Simulation summary

Calculations on polar orthorhombic (Pca21) HfO2 with Sc on 6.25% of the cation sites and F on 3.12% of the anion sites (stress-free, one quasi-random Hf30Sc2O62F2 cell, uniform polarization reversal with oxygen crossing the cation planes, through Pbcm) with r2SCAN+rVV10 (remark: not checked against measurements) yield a ferroelectric switching energy barrier of 158.1 meV per formula unit, a relative energy of the reversed state (initial state = 0, dopants not redistributed) of 0.0 meV per formula unit and a c-axis spontaneous polarization, half the polarization change on switching of 66.4 μC cm⁻².
With GGA-PBEsol, we obtain for the polar Pca2₁ phase of HfO2 with 3.12 cat.% Ba and compensating vacancies on 1.56% of O sites ((001) film with ε_xx = ε_yy = +2% in the film plane, one Hf31BaO63 SQS supercell, all polar units switched together via the tetragonal phase) (remark: not checked against measurements; the tetragonal structure is no minimum here, so the path may pass by others) a ferroelectric switching energy barrier of 60.6 meV per formula unit, a relative energy of the reversed state (initial state = 0, dopants not redistributed) of 36.1 meV per formula unit and a c-axis spontaneous polarization, half the polarization change on switching of 41.9 μC cm⁻².
With HSE06 on r2SCAN+rVV10 geometries, we obtain for wurtzite Al0.75Sc0.25N with Y on 16.7% of the cation sites ((0001) film at 0% biaxial strain, one quasi-random Al28Sc12Y8N48 cell, lowest unconstrained path found for polarization reversal in 48 formula units) (remark: not checked against measurements) a ferroelectric switching energy barrier of 45.9 meV per formula unit.
Calculations on wurtzite GaN with Gd on 8.33% of the cation sites ((0001) film at -1% biaxial strain, one quasi-random Ga44Gd4N48 cell, lowest unconstrained path found for polarization reversal in 48 formula units) with r2SCAN+rVV10 (remark: not checked against measurements) yield a ferroelectric switching energy barrier of 102.4 meV per formula unit.
Calculations on HfO2:Si (Pca2₁, Si on 6.25% of cation sites) ((001)-oriented film at -2% epitaxial strain, biaxial, one Hf30Si2O64 special quasirandom structure, uniform switching through the Pbcm phase, oxygen ions passing through the cation planes) with HSE06 on r2SCAN+rVV10 geometries (remark: not checked against measurements) yield a ferroelectric switching energy barrier of 179.8 meV per formula unit.
Calculations on Cd-doped wurtzite ZnO with Cd on 33.3% of cation sites (no applied stress, one quasirandom Zn32Cd16O48 supercell, lowest-energy route found for polarity inversion of 48 f.u., path unconstrained) with LDA (remark: not checked against measurements) yield a ferroelectric switching energy barrier of 56.6 meV per formula unit.
With GGA-PBEsol, we obtain for polar orthorhombic (Pca21) Hf0.5Zr0.5O2 with W on 6.25% of the cation sites and compensating vacancies on 3.12% of the cation sites (stress-free, one quasi-random Zr15Hf14W2O64 cell, uniform polarization reversal through the tetragonal structure) (remark: not checked against measurements; the tetragonal structure is distorted) a ferroelectric switching energy barrier of 47.0 meV per formula unit, a relative energy of the reversed state (initial state = 0, dopants not redistributed) of 1.8 meV per formula unit and a c-axis spontaneous polarization, half the polarization change on switching of 54.9 μC cm⁻².
With HSE06 on r2SCAN+rVV10 geometries, we obtain for wurtzite AlN co-doped with Mg on 4.17% of cation sites and O on 4.17% of anion sites (no applied stress, one quasirandom Al46Mg2N46O2 supercell, lowest-energy route found for polarity inversion of 48 f.u., path unconstrained) (remark: not checked against measurements) a ferroelectric switching energy barrier of 83.4 meV per formula unit.
With r2SCAN+rVV10, we obtain for polar orthorhombic (Pca21) Hf0.5Zr0.5O2 with In on 12.5% of the cation sites and Ta on 12.5% of the cation sites (stress-free, one quasi-random Hf12Zr12In4Ta4O64 cell, uniform polarization reversal with oxygen crossing the cation planes, through Pbcm) (remark: not checked against measurements) a ferroelectric switching energy barrier of 139.8 meV per formula unit, a relative energy of the reversed state (initial state = 0, dopants not redistributed) of 1.4 meV per formula unit and a c-axis spontaneous polarization, half the polarization change on switching of 68.0 μC cm⁻².
With r2SCAN+rVV10, we obtain for Ga-doped wurtzite Al0.83Sc0.17N with Ga on 8.33% of cation sites (cell relaxed to zero stress, single Al36Sc8Ga4N48 SQS, all units switched together via the layered hexagonal phase) (remark: not checked against measurements) a ferroelectric switching energy barrier of 173.9 meV per formula unit and a relative energy of the reversed state (initial state = 0, dopants not redistributed) of 1.6 meV per formula unit.
With GGA-PBEsol, we obtain for Sc-doped wurtzite GaN with Sc on 45.8% of cation sites (no applied stress, one quasirandom Ga26Sc22N48 supercell, lowest-energy route found for polarity inversion of 48 f.u., path unconstrained) (remark: not checked against measurements) a ferroelectric switching energy barrier of 64.6 meV per formula unit.
Calculations on Lu- and Ta-codoped o-Hf0.5Zr0.5O2 (Pca2₁), Lu at 6.25% and Ta at 6.25% of the cation sublattice (no applied stress, one quasirandom Hf14Zr14Lu2Ta2O64 supercell, lowest-energy route found for polarity inversion of 32 f.u., path unconstrained) with LDA (remark: not checked against measurements; its saddle is one of uniform reversal) yield a ferroelectric switching energy barrier of 49.0 meV per formula unit.
With GGA-PBEsol, we obtain for wurtzite GaN with Sc on 16.7% of the cation sites ((0001) film at +1% biaxial strain, one quasi-random Ga40Sc8N48 cell, lowest unconstrained path found for polarization reversal in 48 formula units) (remark: not checked against measurements) a ferroelectric switching energy barrier of 92.4 meV per formula unit.
Calculations on Ga- and Ta-codoped o-Hf0.5Zr0.5O2 (Pca2₁), Ga at 3.12% and Ta at 3.12% of the cation sublattice (fully relaxed at zero stress, one Hf15Zr15GaTaO64 special quasirandom structure, uniform switching path that exchanges the polar and spacer layers) with GGA-PBEsol (remark: not checked against measurements; another path to the same state is lower) yield a ferroelectric switching energy barrier of 76.4 meV per formula unit.
Calculations on polar orthorhombic (Pca21) Hf0.5Zr0.5O2 with S on 3.12% of the anion sites (no applied stress, one quasirandom Hf16Zr16O62S2 supercell, lowest-energy route found for polarity inversion of 32 f.u., path unconstrained) with GGA-PBEsol (remark: not checked against measurements) yield a ferroelectric switching energy barrier of 33.5 meV per formula unit.
Calculations on Y-doped wurtzite GaN with Y on 33.3% of cation sites ((0001) film, ε_xx = ε_yy = 0%, single SQS cell (Ga32Y16N48), lowest unconstrained switching pathway found, 48 f.u. switched) with r2SCAN+rVV10 (remark: not checked against measurements) yield a ferroelectric switching energy barrier of 50.5 meV per formula unit.
With HSE06 on r2SCAN+rVV10 geometries, we obtain for polar HfO2 (Pca2_1, No. 29) with 12.5% Al occupancy of the cation positions, the dopants grouped on adjoining sites and 3.12% of the O positions left empty to compensate (Hf28Al4O62 cell relaxed to zero stress, P reversal in 32 f.u., lowest-energy path obtained with no constraints imposed) (remark: not checked against measurements) a ferroelectric switching energy barrier of 39.6 meV per formula unit.
With LDA, we obtain for the polar Pca2₁ phase of ZrO2 with 12.5 cat.% Sb and compensating vacancies on 3.12% of O sites (fully relaxed at zero stress, one Zr28Sb4O62 special quasirandom structure, uniform switching path that exchanges the polar and spacer layers) (remark: not checked against measurements) a ferroelectric switching energy barrier of 29.2 meV per formula unit, a relative energy of the reversed state (initial state = 0, dopants not redistributed) of 27.6 meV per formula unit and a c-axis spontaneous polarization, half the polarization change on switching of 42.6 μC cm⁻².
With GGA-PBEsol, we obtain for Hf0.5Zr0.5O2:Ce (Pca2₁, Ce on 6.25% of cation sites) ((111) film with ε_xx = ε_yy = +2% in the film plane, one Hf15Zr15Ce2O64 SQS supercell, homogeneous reversal, former spacer layers carrying the polarization afterwards and former polar layers acting as spacers) (remark: not checked against measurements; another path to the same state is lower) a ferroelectric switching energy barrier of 65.6 meV per formula unit.
With GGA-PBEsol, we obtain for Hf0.5Zr0.5O2:Si (Pca2₁, Si on 6.25% of cation sites) ((001) film, ε_xx = ε_yy = -3%, single SQS cell (Hf15Zr15Si2O64), lowest unconstrained switching pathway found, 32 f.u. switched) (remark: not checked against measurements) a ferroelectric switching energy barrier of 21.8 meV per formula unit.
With r2SCAN+rVV10, we obtain for polar orthorhombic (Pca21) HfO2 with Zr on 50% of the cation sites (stress-free, one quasi-random Hf16Zr16O64 cell, uniform polarization reversal with the polar and spacer layers swapping roles) (remark: not checked against measurements; another path to the same state is lower) a ferroelectric switching energy barrier of 98.9 meV per formula unit.
With r2SCAN+rVV10, we obtain for Gd-doped wurtzite AlN with Gd on 33.3% of cation sites ((0001) film, ε_xx = ε_yy = -2%, single SQS cell (Al32Gd16N48), lowest unconstrained switching pathway found, 48 f.u. switched) (remark: not checked against measurements) a ferroelectric switching energy barrier of 21.7 meV per formula unit.
Calculations on the polar Pca2₁ phase of ZrO2 with 3.12 cat.% Ca and compensating vacancies on 1.56% of O sites ((111) film, ε_xx = ε_yy = 0%, single SQS cell (Zr31CaO63), lowest unconstrained switching pathway found, 32 f.u. switched) with r2SCAN+rVV10 (remark: not checked against measurements) yield a ferroelectric switching energy barrier of 27.2 meV per formula unit.
With r2SCAN+rVV10, we obtain for the polar Pca2₁ phase of HfO2 with 12.5 cat.% Y and compensating vacancies on 3.12% of O sites (zero stress, single Hf28Y4O62 SQS, homogeneous polarization switching via the tetragonal phase) (remark: not checked against measurements) a ferroelectric switching energy barrier of 39.0 meV per formula unit and a relative energy of the reversed state (initial state = 0, dopants not redistributed) of 35.3 meV per formula unit.
With HSE06 on r2SCAN+rVV10 geometries, we obtain for Al,Ga-codoped polar orthorhombic (Pca2_1) Hf0.5Zr0.5O2 with Al on 3.12% and Ga on 3.12% of the cation sites and compensating vacancies on 1.56% of the O sites (zero stress, single Hf15Zr15AlGaO63 SQS, homogeneous polarization switching via the tetragonal phase) (remark: not checked against measurements; the tetragonal structure is distorted) a ferroelectric switching energy barrier of 43.3 meV per formula unit.
With r²SCAN, we obtain for wurtzite GaN alloyed with Zn and Si at 25% and 25% of the cation sites, respectively (no applied stress, one quasirandom Ga24Zn12Si12N48 supercell, lowest-energy route found for polarity inversion of 48 f.u., path unconstrained) (remark: not checked against measurements) a ferroelectric switching energy barrier of 106.4 meV per formula unit.
With GGA-PBEsol, we obtain for La-doped wurtzite GaN with La on 4.17% of cation sites (no applied stress, one quasirandom Ga46La2N48 supercell, lowest-energy route found for polarity inversion of 48 f.u., path unconstrained) (remark: not checked against measurements) a ferroelectric switching energy barrier of 100.5 meV per formula unit.
Calculations on polar orthorhombic (Pca21) ZrO2 with Sc on 6.25% of the cation sites and compensating vacancies on 1.56% of the O sites ((111) film at -1% biaxial strain, one quasi-random Zr30Sc2O63 cell, lowest unconstrained path found for polarization reversal in 32 formula units) with HSE06 on r2SCAN+rVV10 geometries (remark: not checked against measurements; its saddle is one of uniform reversal) yield a ferroelectric switching energy barrier of 24.8 meV per formula unit.
Calculations on Lu- and Ta-codoped o-ZrO2 (Pca2₁), Lu at 6.25% and Ta at 6.25% of the cation sublattice (σ = 0, Zr28Lu2Ta2O64 SQS (one configuration), homogeneous P reversal through Pbcm, O anions traversing the metal planes) with r2SCAN+rVV10 (remark: not checked against measurements) yield a ferroelectric switching energy barrier of 128.7 meV per formula unit, a relative energy of the reversed state (initial state = 0, dopants not redistributed) of -0.3 meV per formula unit and a c-axis spontaneous polarization, half the polarization change on switching of 66.6 μC cm⁻².
With r2SCAN+rVV10, we obtain for wurtzite Al0.67Sc0.33N with Ga on 8.33% of the cation sites ((0001) film at -1% biaxial strain, one quasi-random Al28Sc16Ga4N48 cell, lowest unconstrained path found for polarization reversal in 48 formula units) (remark: not checked against measurements) a ferroelectric switching energy barrier of 73.3 meV per formula unit.
With r²SCAN, we obtain for the polar Pca2₁ phase of ZrO2 with 6.25 cat.% Y and compensating vacancies on 1.56% of O sites ((001) film with ε_xx = ε_yy = -3% in the film plane, one Zr30Y2O63 SQS supercell, all polar units switched together via the tetragonal phase) (remark: not checked against measurements) a ferroelectric switching energy barrier of 34.9 meV per formula unit, a relative energy of the reversed state (initial state = 0, dopants not redistributed) of 17.8 meV per formula unit and a c-axis spontaneous polarization, half the polarization change on switching of 55.5 μC cm⁻².
With r²SCAN, we obtain for the polar Pca2₁ phase of ZrO2 with 6.25 cat.% Er and compensating vacancies on 1.56% of O sites (σ = 0, Zr30Er2O63 SQS (one configuration), homogeneous P reversal through Pbcm, O anions traversing the metal planes) (remark: not checked against measurements) a ferroelectric switching energy barrier of 145.1 meV per formula unit, a relative energy of the reversed state (initial state = 0, dopants not redistributed) of 2.4 meV per formula unit and a c-axis spontaneous polarization, half the polarization change on switching of 67.7 μC cm⁻².